NbW2 [P-3m1] by DFT-HSE06 (remark: doubtful: it includes the strain energy of another functional's geometry) → formation energy -0.06 eV/atom
AgLaPb, thin (11-20)-oriented layer, approximately 7 Å thick by DFT-r2SCAN → calculated band gap 0.00 eV
RuTa6W5(0 0 1) surface [Immm], film thickness 6.8 Å by MACE-MPA-0 (machine-learned potential) → surface energy 3.03 J/m2
cubic CdMn7O12, neutral vacant O site, supercell of 40 atoms by SOGGA → density of states within about 0.4 eV of the Fermi level 0.320 states/eV per atom, spin polarisation near the Fermi level 15.49 %, net spin moment of the cell 53.9 μB, largest spin moment on one atom 3.995 μB
BiBrMgS2(1 0 0) surface [C2/m], film thickness 6.3 Å by vdW-DF-C09 → ionization energy 5.21 eV
BaLi2P2Sr [C2/m] by DFT-PBEsol → calculated band gap 0.87 eV
Cu3Nb3NiTi [Pmm2] by SevenNet-0 (machine-learned potential) (remark: doubtful: it relaxed to a cell whose proportions differ from the given one's by over 8%) → bulk modulus 179 GPa
MoNiPdPt(1 1 0) surface [P4mm], film thickness 5.7 Å by EV93 → work function 4.24 eV
LiLa2ReO6 [P21/c] by MS0 → calculated widest gap near the Fermi level 2.005 eV, calculated gap between filled and empty levels 0.043 eV
NdRu2Si2 [I4/mmm], La-on-Nd substitution, 1/5 substitution by MACE-MPA-0 (machine-learned potential) → substitution energy -0.05 eV
SiTaV [P-62m] by r2SCAN+D3(BJ) → density of states within about 0.4 eV of the Fermi level 0.418 states/eV per atom, spin polarisation near the Fermi level -23.59 %, largest spin moment on one atom 1.247 μB
NbTa4W(1 0 1) surface [P4/mmm], film thickness 9.3 Å by DFT-PBEsol → work function 3.92 eV
Ge3SeTe2(11-20) surface [P3m1], film thickness 8.2 Å by DFT-PBEsol → surface energy 0.34 J/m2
titanium(III) sulfide (Ti2S3) [P-31c], neutral vacant Ti site (site 3 of 3), in the titanium-rich limit, using a cell of 40 atoms by PET-MAD-S 1.6 (machine-learned potential) → formation energy 3.73 eV
Ba6Ge3SiSn2Zn6 [P-62m] by DFT-PBEsol → formation energy -0.48 eV/atom
InLaO [P4/nmm], neutral H interstitial, relative to the pure elements, supercell of 24 atoms by r2SCAN+rVV10 (remark: doubtful: it includes the strain energy of another functional's geometry) → formation energy -0.18 eV
Hf7Ir6Mo2Ti [C2] by DFT-r2SCAN → density of states within about 0.4 eV of the Fermi level 0.412 states/eV per atom, energy of mixing from Ti4MoIr3 and Hf4MoIr3 in the I4/mmm structure 11.04 meV/atom
Al6CuNi3Pt2 [Cm], Ga-on-Pt substitution (next to 8 Al, 1 Cu, 4 Ni and 1 Pt), 1/6 substitution by DFT (LDA) (remark: doubtful: it includes the strain energy of another functional's geometry) → substitution energy 2.65 eV
Fe4Rh5Zn [P4/mmm] by HSEsol → net magnetic moment 1.88 μB/atom
tetragonal germanium dioxide by SOGGA → calculated widest gap near the Fermi level 1.648 eV, calculated gap between filled and empty levels 1.648 eV; vs experiment: band gap = 4.68 eV (rutile)
Al4Ir2NiRu [P4mm] by DFT-HSE06 → density of states within about 0.4 eV of the Fermi level 0.156 states/eV per atom
Li2BaAs2 [I4/mmm], (100) surface, 11.2 Å film by TM (remark: doubtful: it includes the strain energy of another functional's geometry) → surface energy 0.98 J/m2
SC16 gallium arsenide, Mo-on-Ga substitution, 1/16 substitution by DFT-HSE06 (remark: doubtful: the moment doesn't fit the electron count, so bands are partly filled on this k-mesh) → calculated widest gap near the Fermi level 0.463 eV, calculated gap between filled and empty levels 0.000 eV, net spin moment of the cell 2.75 μB, largest spin moment on one atom 2.254 μB; vs experiment: undoped GaAs (F-43m): band gap = 1.42 eV (300 K)
As2CoRhSr(1 0 0) surface [I-4m2], film thickness 7.8 Å by DFT-r2SCAN → density of states within about 0.2 eV of the Fermi level 0.469 states/eV per atom